Q: What does one-shot HSE06 on r²SCAN+rVV10 orbitals and geometries give for a free-standing (112) film of 8 cation layers cut from tetragonal (P42/nmc) HfO2 (indexed on a 3.6 × 3.6 × 5.2 Å cell, with 3 HCl taken up on each face per 36 Å² cell) (remark: not checked against measurements; it may have no barrier to the lower form; sensitive to the arrangement of H; only metastable; the k-mesh can miss a band edge)?
A: The IE (higher-E_vac face) is 8.75 eV, the lower of the two faces' vacuum levels minus the valence band edge energy is 8.59 eV, the electron affinity E_ea of the termination with the higher vacuum energy is 3.53 eV and the electron affinity (EA) on the lower-vacuum-level side is 3.37 eV.

Q: What does r²SCAN+rVV10 give for an unsupported (001) nanosheet comprising 6 cationic layers of m-Hf0.5Zr0.5O2 (P21/c) (Hf and Zr in alternate planes, 2×1 cell, bare, doped with 1 N for O and 1 F for O per 53 Å² cell, dopants in the outermost cation layer at the face with the lower vacuum level before doping) (remark: not checked against measurements; the k-mesh can miss a band edge)?
A: The ionisation potential at the surface with the higher vacuum level before doping is 7.94 eV, the ionisation energy at the face with the lower vacuum level before doping is 7.34 eV, the electron affinity on the side that had the higher vacuum level in the undoped film is 3.73 eV, the χ, face with the lower vacuum level pre-doping is 3.12 eV and the theoretical VBM–CBM gap (counting any surface states) is 4.21 eV.

Task: estimate the one-shot HSE06 on r²SCAN+rVV10 orbitals and geometries result for a free-standing (111) film of 6 cation layers cut from polar orthorhombic (Pca21) Hf0.5Zr0.5O2 (polar axis c, Hf and Zr in alternate planes, 1×2 cell, with 2 × (OH⁻ added on the positive face and H⁺ added on the negative face), doped with 2 La for Hf and 1 O vacancy per 91 Å² cell, dopants in the middle layers) (remark: not checked against measurements; sensitive to the arrangement of H; the k-mesh can miss a band edge).
Answer: ionisation energy E_I on the P+ side 7.30 eV, ionization potential of the negatively polarized surface 6.67 eV, electron affinity (positive polarization face) 2.19 eV, electron affinity E_vac − E_C on the side with negative bound polarization charge 1.55 eV and theoretical VBM–CBM gap (counting any surface states) 5.12 eV